compound & space group & system & functional & remark & result & experiment \\
\hline
L12 Cu3Au & - & niobium at the copper position, sublattice concentration 1/24 & DFT-PBEsol & - & mean density of states in a window of roughly ±0.4 eV centred on E_F 0.400 states/eV per atom & - \\
FeCeSi & P4/nmm & - & DFT-PBEsol & - & lattice parameter a 3.992 Å; length of lattice vector c 6.568 Å & a = 4.062, c = 6.752 Å (tetragonal, X-ray diffraction) \\
AuKC2(110) & P4/mmm & 14.9-Å-thick slab & HSE12 & - & CBM depth below vacuum 2.7 eV & - \\
CrZn4 & - & (110) film, about 13 Å thick ({210} on the underlying cubic axes) & DFT-PBEsol & - & vacuum work function 4.1 eV & - \\
SrGeP2O8 & C2/c & neutral hydrogen interstitial, 48-atom simulation cell & DFT-HSE06 & - & largest displacement of a host atom 0.523 Å & - \\
Mo3B2 & P4/mbm & niobium at the molybdenum position (12-fold site), sublattice concentration 1/18 & DFT-PBEsol & - & energy of substitution -0.2 eV & - \\
Ni2YGe & - & (10-10) film, ~10 Å thick, indexed on the ordered crystal's axes, outermost Ni replaced by Pt & DFT-PBEsol & - & mean density of states in a window of roughly ±0.2 eV centred on E_F 0.688 states/eV per atom & - \\
Pd2PtHf(100) & I4/mmm & 4.0-Å-thick slab & BEEF-vdW & - & vacuum work function 4.7 eV & - \\
Ni3Pt3Ir(0001) & R-3 & 8.6-Å-thick slab & HISS & - & mean density of states in a window of roughly ±0.2 eV centred on E_F 0.215 states/eV per atom; spin polarization near E_F -18.05 %; maximum spin magnetic moment on a single atom 1.379 μB & - \\
FeCo5Al4 & P4/mmm & - & DFT-PBEsol & - & C13 156.9 GPa; C33 272.1 GPa; C44 151.9 GPa; maximum spin magnetic moment on a single atom 2.812 μB; Poisson's ratio (Voigt–Reuss–Hill average) 0.265; longitudinal wave speed c_L in a polycrystal 7.118 km/s & - \\
Ni2CoMo(001) & Cmcm & 8.3-Å-thick slab & DFT-r2SCAN & - & surface energy 2.5 J/m^2 & - \\
monoclinic vanadium ditelluride & - & - & PET-OMat-S (machine-learned potential) & doubtful: it includes the strain energy of another functional's geometry & formation energy from the elements -0.3 eV per atom & - \\
TiZrCN & R3m & neutral C vacancy, 28-atom cell, from the pure elements & MACE-MPA-0 (machine-learned potential) & - & E_form 1.4 eV & - \\
Sn3AlCa4 & C2/c & zirconium at the calcium position, sublattice concentration 1/16 & DFT (LDA) & doubtful: it includes the strain energy of another functional's geometry & energy of substitution 1.4 eV & - \\
SnInZr2 & P4/mmm & lead at the indium position, sublattice concentration 1/8 & r2SCAN-L & - & mean density of states in a window of roughly ±0.4 eV centred on E_F 0.551 states/eV per atom & - \\
Cr3Zn2O8 & C2/m & - & MACE-MPA-0 (machine-learned potential) & - & average volume per atom 11 Å³ per atom & - \\